Calculated properties

With HISS, we obtain for interstitial H near the HfO2/InAs(001) interface, the InAs being In-terminated (2.1 Å into the InAs from interface 1, the upper cation-terminated (001) face of InAs against HfO2, bonded to 1 As at charge +1, bonded to 1 In at charge -1) (remark: one site in one model; one charge is only metastable; the same calculation in HSE06 missed its lab check) an E(+1/0) − EV, with EV of InAs of 1.35 eV, an E(+1/-1) − EV, with EV of InAs of 1.21 eV and an E(0/-1) − EV, with EV of InAs of 1.07 eV.